| compound | space group | system | functional | closest separation of the Rh atom pair [angstrom] |
|---|---|---|---|---|
| Ti7RhAl4C4 | P-3m1 | middle pair | r2SCAN | 4.517 |